Task: estimate the r²SCAN+rVV10 result for C4H10Cl4O2W (Cc).
Answer: effective density of states in the valence band at 300 K 1e+21 cm⁻³, energy separation to the next valence band of the same spin 0.00 eV and separation of the valence-band edges of the two spin channels 2.53 eV

Q: What does r²SCAN+U give for BaNiPdO4 (Imma)?
A: The effective density of states in the valence band at 300 K is 3.3e+19 cm⁻³, the energy separation to the next valence band of the same spin is 0.13 eV and the separation of the valence-band edges of the two spin channels is 0.56 eV.

Q: What does r²SCAN+rVV10 give for C26H22CuN8O12 (P-1)?
A: The effective density of states in the valence band at 300 K is 5.7e+20 cm⁻³, the energy separation to the next valence band of the same spin is 0.10 eV and the separation of the valence-band edges of the two spin channels is 0.14 eV.

Q: What does r²SCAN+U give for NaV6O11 (Cmc21)?
A: The effective density of states in the valence band at 300 K is 2.5e+20 cm⁻³, the energy separation to the next valence band of the same spin is 0.00 eV and the separation of the valence-band edges of the two spin channels is 2.19 eV.

Task: estimate the r²SCAN result for K3TiF8 (Cmcm).
Answer: effective density of states in the valence band at 300 K 7.1e+20 cm⁻³, energy separation to the next valence band of the same spin 0.06 eV and separation of the valence-band edges of the two spin channels 0.46 eV

Task: estimate the r²SCAN+U result for BaFeNpO5 (C2/c).
Answer: effective density of states in the valence band at 300 K 5.8e+20 cm⁻³, energy separation to the next valence band of the same spin 0.00 eV and separation of the valence-band edges of the two spin channels 0.89 eV

Q: What does r²SCAN give for PbCrTcO6 (P312)?
A: The effective density of states in the valence band at 300 K is 6.6e+19 cm⁻³, the energy separation to the next valence band of the same spin is 0.20 eV and the separation of the valence-band edges of the two spin channels is 0.13 eV.

Task: estimate the r²SCAN+rVV10 result for K2AcPuSe4 (P2/m).
Answer: effective density of states in the valence band at 300 K 9.3e+19 cm⁻³, energy separation to the next valence band of the same spin 0.02 eV and separation of the valence-band edges of the two spin channels 1.11 eV

Q: What does r²SCAN+U give for Mg30SnVO32 (P4/mmm)?
A: The effective density of states in the valence band at 300 K is 1.4e+20 cm⁻³, the energy separation to the next valence band of the same spin is 0.31 eV and the separation of the valence-band edges of the two spin channels is 0.10 eV.

Q: What does r²SCAN+U give for FeNb3(PO4)6 (R3)?
A: The effective density of states in the valence band at 300 K is 1.1e+21 cm⁻³, the energy separation to the next valence band of the same spin is 0.00 eV and the separation of the valence-band edges of the two spin channels is 0.01 eV.

Q: What does r²SCAN+U give for SrVF6 (P-1)?
A: The effective density of states in the valence band at 300 K is 2e+21 cm⁻³, the energy separation to the next valence band of the same spin is 2.27 eV and the separation of the valence-band edges of the two spin channels is 2.31 eV.

Q: What does r²SCAN+rVV10 give for TlNpCl6 (P-31c)?
A: The effective density of states in the valence band at 300 K is 3.1e+19 cm⁻³, the energy separation to the next valence band of the same spin is 0.11 eV and the separation of the valence-band edges of the two spin channels is 0.66 eV.

Task: estimate the r²SCAN+U result for RbLa2CoO5 (P4/mbm).
Answer: effective density of states in the valence band at 300 K 2e+20 cm⁻³, energy separation to the next valence band of the same spin 0.00 eV and separation of the valence-band edges of the two spin channels 0.08 eV

Task: estimate the r²SCAN+rVV10 result for C12H12Cl2CuN8O8 (C2/m).
Answer: effective density of states in the valence band at 300 K 1.9e+20 cm⁻³, energy separation to the next valence band of the same spin 0.51 eV and separation of the valence-band edges of the two spin channels 0.01 eV

Q: What does r²SCAN+U give for BaFe(SeO4)2 (P-1)?
A: The effective density of states in the valence band at 300 K is 1.2e+21 cm⁻³, the energy separation to the next valence band of the same spin is 2.27 eV and the separation of the valence-band edges of the two spin channels is 1.36 eV.

Q: What does r²SCAN+U give for ZnCr2TiO6 (R3)?
A: The effective density of states in the valence band at 300 K is 3.5e+20 cm⁻³, the energy separation to the next valence band of the same spin is 0.00 eV and the separation of the valence-band edges of the two spin channels is 1.07 eV.

Task: estimate the r²SCAN+U+rVV10 result for KNa2CrBr6 (R3).
Answer: effective density of states in the valence band at 300 K 1.2e+21 cm⁻³, energy separation to the next valence band of the same spin 0.00 eV and separation of the valence-band edges of the two spin channels 0.05 eV

Q: What does r²SCAN+rVV10 give for CePtSb (F-43m)?
A: The effective density of states in the valence band at 300 K is 7e+20 cm⁻³, the energy separation to the next valence band of the same spin is 1.24 eV and the separation of the valence-band edges of the two spin channels is 0.38 eV.

Task: estimate the r²SCAN+U result for LiNiScF6 (P42nm).
Answer: effective density of states in the valence band at 300 K 1.8e+21 cm⁻³, energy separation to the next valence band of the same spin 0.00 eV and separation of the valence-band edges of the two spin channels 0.20 eV

Q: What does r²SCAN+U give for RbCeMnO4 (Imma)?
A: The effective density of states in the valence band at 300 K is 1e+20 cm⁻³, the energy separation to the next valence band of the same spin is 0.30 eV and the separation of the valence-band edges of the two spin channels is 1.04 eV.

Q: What does r²SCAN+U give for La2NiGaO6 (C2/m)?
A: The effective density of states in the valence band at 300 K is 1.9e+19 cm⁻³, the energy separation to the next valence band of the same spin is 0.81 eV and the separation of the valence-band edges of the two spin channels is 0.81 eV.

Q: What does r²SCAN give for K3Gd(BO3)2 (Pnnm)?
A: The effective density of states in the valence band at 300 K is 1.3e+20 cm⁻³, the energy separation to the next valence band of the same spin is 0.00 eV and the separation of the valence-band edges of the two spin channels is 0.00 eV.

Q: What does r²SCAN+U give for Fr2NaMo3F12 (R-3m)?
A: The effective density of states in the valence band at 300 K is 7.4e+20 cm⁻³ and the energy separation to the next valence band of the same spin is 0.00 eV.

Q: What does r²SCAN+U give for vanadium(III) fluoride (VF3) (P21/c)?
A: The effective density of states in the valence band at 300 K is 3e+20 cm⁻³ and the energy separation to the next valence band of the same spin is 0.10 eV.

Task: estimate the r²SCAN+U+rVV10 result for Cs6Fe3Br14 (P1).
Answer: effective density of states in the valence band at 300 K 4.2e+20 cm⁻³, energy separation to the next valence band of the same spin 0.71 eV and separation of the valence-band edges of the two spin channels 0.79 eV

Task: estimate the r²SCAN result for Y6TcO12 (R-3).
Answer: effective density of states in the valence band at 300 K 8.9e+20 cm⁻³, energy separation to the next valence band of the same spin 1.03 eV and separation of the valence-band edges of the two spin channels 1.11 eV

Q: What does r²SCAN+U give for Y2ZnMnO6 (P21/c)?
A: The effective density of states in the valence band at 300 K is 4e+20 cm⁻³, the energy separation to the next valence band of the same spin is 0.00 eV and the separation of the valence-band edges of the two spin channels is 0.03 eV.

Q: What does r²SCAN give for Gd2VO4(AsO4) (I-4m2)?
A: The effective density of states in the valence band at 300 K is 5.5e+20 cm⁻³, the energy separation to the next valence band of the same spin is 0.00 eV and the separation of the valence-band edges of the two spin channels is 0.00 eV.

Q: What does r²SCAN give for NaYbCu2F8 (I422)?
A: The effective density of states in the valence band at 300 K is 6.2e+20 cm⁻³, the energy separation to the next valence band of the same spin is 0.01 eV and the separation of the valence-band edges of the two spin channels is 0.14 eV.

Q: What does r²SCAN give for Fr3OsO4 (I4/mmm)?
A: The effective density of states in the valence band at 300 K is 2.2e+20 cm⁻³, the energy separation to the next valence band of the same spin is 0.09 eV and the separation of the valence-band edges of the two spin channels is 1.71 eV.

Q: What does r²SCAN+rVV10 give for NpHCl2 (P63/mmc)?
A: The effective density of states in the valence band at 300 K is 1.9e+21 cm⁻³ and the energy separation to the next valence band of the same spin is 0.00 eV.

Task: estimate the r²SCAN+rVV10 result for C14H18Cu2N2O14 (P-1).
Answer: effective density of states in the valence band at 300 K 1.6e+21 cm⁻³ and energy separation to the next valence band of the same spin 0.43 eV